DFT results

Task: estimate the r2SCAN+rVV10 result for the band of the antisymmetric deformation of CH3 bonded to C (mixed with the antisymmetric deformation of CH3 bonded to N; 12 modes per cell) at the reacting site after the step N-H* + Mo(NtBu)2(NMe2)2 → N-Mo(NtBu)2(NMe2)* + HNMe2 on β-Si3N4(0001) with 6.0 NH2/nm² and 6.0 NH/nm² (1.5 nm² supercell) (remark: such values missed their lab check in r2SCAN+rVV10; the product may have lower forms).
Answer: harmonic wavenumber of the band's lowest mode 1452 cm-1 and harmonic wavenumber of the band's highest mode 1501 cm-1

Q: What does r2SCAN+rVV10 give for the band of the rock of CH3 bonded to N (mixed with the rock of CH3 bonded to C; rock of CH2 bonded to C and N; the higher in wavenumber of 2 such; 3 modes per cell) at the reacting site after the step N-H* + Hf(NEtMe)4 → N-Hf(NEtMe)3* + HNEtMe on 2×1-reconstructed (100) face of silicon with each row consisting of identically oriented NH2–Si–Si–H dimers (1.2 nm² supercell) (remark: the product may have lower forms)?
A: The harmonic wavenumber of the band's lowest mode is 1216 cm-1 and the harmonic wavenumber of the band's highest mode is 1227 cm-1.

Q: What does r2SCAN+rVV10 give for the band of the bend of GeH bonded to three Ge (2 modes per cell) at the reacting site after the step AsH3(g) → AsH2* + H* (at the two atoms of one dimer (bare Ge and bare Ge)) on clean Ge(001)-2×1 (2.6 nm² cell) (remark: the product may have lower forms)?
A: The harmonic wavenumber of the band's lowest mode is 545 cm-1 and the harmonic wavenumber of the band's highest mode is 562 cm-1.

Task: estimate the r2SCAN+rVV10 result for the band of the rock of CH3 bonded to C (mixed with the Si-O stretch of O bonded to Al and Si; the 2nd highest in wavenumber of 5 such; 3 modes per cell) at the reacting site after the step O-SiMe3* + [AlMe2(OiPr)]2 → O-Al2Me3(OiPr)2* + SiMe4 (earlier: SiMe3(NMe2) binds at O-H and loses NMe2 as HNMe2) on hydroxylated (101) face of α-cristobalite SiO2 with 4.9 OH nm⁻² present as single silanols (1.6 nm² supercell) (remark: such values missed their lab check in r2SCAN+rVV10; the product may have lower forms).
Answer: harmonic wavenumber of the band's lowest mode 1125 cm-1 and harmonic wavenumber of the band's highest mode 1153 cm-1

Task: estimate the r2SCAN+rVV10 result for the band of the C-H stretch of CH2 bonded to C and two Ru (the higher in wavenumber of 2 such; 2 modes per cell) at the reacting site after the step Et* → CH2=CH2* + H* (earlier: Et is adsorbed alone) on clean Ru(0001) (1.0 nm² supercell) (remark: such values missed their lab check in r2SCAN+rVV10; the product may have lower forms).
Answer: harmonic wavenumber of the band's lowest mode 3109 cm-1 and harmonic wavenumber of the band's highest mode 3122 cm-1

Q: What does r2SCAN+rVV10 give for the band of the skeletal bend at C bonded to Ni and O (mixed with the skeletal bend at Ni bonded to three C and three Rh; 2 modes per cell) at the reacting site after the step Ni(CO)4 → Ni(CO)3* + CO* on clean Rh(111) (1.0 nm² supercell) (remark: such values missed their lab check in r2SCAN+rVV10; the product may have lower forms)?
A: The harmonic wavenumber of the band's lowest mode is 398 cm-1 and the harmonic wavenumber of the band's highest mode is 414 cm-1.

Task: estimate the r2SCAN+rVV10 result for the band of the rock of CH3 bonded to C (4 modes per cell) at the reacting site after the step Ru(dmbd)(CO)3 → Ru(dmbd)(CO)2* + CO* (dmbd = 2,3-dimethylbutadiene) on bare W(110) (1.1 nm² cell) (remark: such values missed their lab check in r2SCAN+rVV10; the product may have lower forms).
Answer: harmonic wavenumber of the band's lowest mode 1001 cm-1 and harmonic wavenumber of the band's highest mode 1033 cm-1

Task: estimate the r2SCAN+rVV10 result for the band of the symmetric C-H stretch of CH3 bonded to C (2 modes per cell) at the reacting site after the step SiH3(NiPr2) → SiH3* + NiPr2* on bare Mo(110) (1.1 nm² cell) (remark: such values missed their lab check in r2SCAN+rVV10; the product may have lower forms).
Answer: harmonic wavenumber of the band's lowest mode 3016 cm-1 and harmonic wavenumber of the band's highest mode 3022 cm-1

Task: estimate the r2SCAN+rVV10 result for the band of the antisymmetric C-H stretch of CH3 bonded to N (the highest in wavenumber of 3 such; 2 modes per cell) at the reacting site after the step SiMe2(NMe2)2 → SiMe2(NMe2)* + NMe2* on bare m-HfO2(-111) (1.3 nm² supercell) (remark: such values missed their lab check in r2SCAN+rVV10; the product may have lower forms).
Answer: harmonic wavenumber of the band's lowest mode 3117 cm-1 and harmonic wavenumber of the band's highest mode 3147 cm-1